First-principles data

1. EuGaO₂Cl (C2/m): r²SCAN+U, with Eu²⁺ and U = 5 eV band gap with the 4f electrons by r2SCAN+U 1.99 eV